the gas-phase dissociative electron attachment e⁻ + MoCl3(OMe) → MoCl2(OMe) + Cl⁻ by CCSD(T)//ωB97X-D3(BJ) (remark: not checked against measurements) → reaction threshold energy from thermochemistry at 0 K -0.19 eV